DFT results

According to r²SCAN, Al3InAu4Ca2 (P-4m2) has an interband ε2 at 3 eV of 5.4 and an interband ε2 at 5 eV of 5.6.